First-principles data

r2SCAN+rVV10 predicts that a single V adatom on monolayer 1T-SnS2 (remark: may depend on the cell and k-mesh) has a d(ad–S), shortest, most stable site of 2.30 Å, a height h at the preferred adsorption site, above the top atom of the clean surface of 0.44 Å, a Bader charge at the lowest-energy site of 1.30 e and a Hirshfeld spin moment (absolute value) of the adsorbed atom at its global-minimum adsorption site of 1.89 μ_B.
r2SCAN+rVV10 gives a single Mn adatom on monolayer WS2 (remark: functionals disagree on its spin) a nearest-neighbor S distance at the saddle point of the minimum-barrier hop of 2.58 Å, an elevation above the unadsorbed surface's outermost atom at the activated state of the easiest hop of 2.05 Å, a Bader partial charge at the lowest-barrier hop's transition state of 0.60 e and an abs(μ_spin) on the adatom (Hirshfeld, easiest-hop saddle) of 5.29 μ_B.